PBEsol predicts that the (010) face of Ca-Pt-Au compound Ca2PtAu [Amm2] (slab thickness = 5.8 Å) has a density of states within about 0.2 eV of the Fermi level of 0.470 states/eV per atom.
SOGGA gives the (001) face of Sr-Cu-Sn compound SrCuSn2 [Cmcm] (slab thickness = 9.0 Å) a density of states within about 0.2 eV of the Fermi level of 0.492 states/eV per atom.
v2-sregTM gives the (010) face of Sc2SbBi [Pbcm] (slab thickness = 7.2 Å) a density of states within about 0.2 eV of the Fermi level of 0.155 states/eV per atom.
HSE06 predicts that the (10-10) face of Nb-Co compound NbCo2 [P63/mmc] (slab thickness = 12.2 Å) has a density of states within about 0.2 eV of the Fermi level of 0.355 states/eV per atom, a spin polarisation near the Fermi level of 26.75 % and a largest spin moment on one atom of 2.135 μB.
r2SCAN+rVV10 gives the Ta-V-Fe compound TaV2Fe3 [P4/mmm] a density of states within about 0.2 eV of the Fermi level of 0.556 states/eV per atom.
HSE06 gives the (311) surface of L12 MnPt3 [Pm-3m] (5.8 Å film) a density of states within about 0.2 eV of the Fermi level of 0.440 states/eV per atom, a spin polarisation near the Fermi level of -4.45 % and a largest spin moment on one atom of 4.440 μB.
AM05 predicts that the (10-11) face of Mg-Zn-Al compound Mg3ZnAl3 [P63/m] (slab thickness = 7.7 Å) has a density of states within about 0.2 eV of the Fermi level of 0.418 states/eV per atom.
r2SCAN+rVV10 gives the Hf-Fe-Cu compound Hf3Fe2Cu [P4/mmm] a density of states within about 0.2 eV of the Fermi level of 0.429 states/eV per atom.
r²SCAN predicts that the La-Pt-Pd compound La2PtPd [R-3m] has a density of states within about 0.2 eV of the Fermi level of 0.520 states/eV per atom and a mean Fermi velocity of 5.019 10⁵ m/s.
r²SCAN predicts that the (101) face of Co-Sn compound Co8Sn [I4/mmm] (slab thickness = 9.7 Å) has a density of states within about 0.2 eV of the Fermi level of 0.614 states/eV per atom, a spin polarisation near the Fermi level of -49.49 % and a largest spin moment on one atom of 2.043 μB.
r²SCAN predicts that the (110) face of Ba-La-Au compound Ba2LaAu [P4mm] (slab thickness = 8.3 Å) has a density of states within about 0.2 eV of the Fermi level of 1.395 states/eV per atom.
BEEF-vdW gives the (11-20) face of hafnium tantalum carbide Hf2Ta2C3 [R3m] (slab thickness = 4.8 Å) a density of states within about 0.2 eV of the Fermi level of 0.746 states/eV per atom.
BLYP gives the (10-10) surface of Mg3La3AuIn2 [P-62m] (19.9 Å film) a density of states within about 0.2 eV of the Fermi level of 1.038 states/eV per atom.
PBEsol predicts that the (110) face of ordered PdIn0.5Al0.5 [P4/mmm] (slab thickness = 4.3 Å) (remark: doubtful) has a density of states within about 0.2 eV of the Fermi level of 0.554 states/eV per atom.
r²SCAN predicts that a thin (001)-oriented layer of erbium titanium germanide ErTiGe (approximately 8 Å thick, with La on the outermost Er sites) has a density of states within about 0.2 eV of the Fermi level of 0.523 states/eV per atom, a spin polarisation near the Fermi level of 6.14 % and a largest spin moment on one atom of 0.773 μB.
PBEsol gives the (001) face of Ti5C4O [Immm] (slab thickness = 22.8 Å) a density of states within about 0.2 eV of the Fermi level of 0.270 states/eV per atom.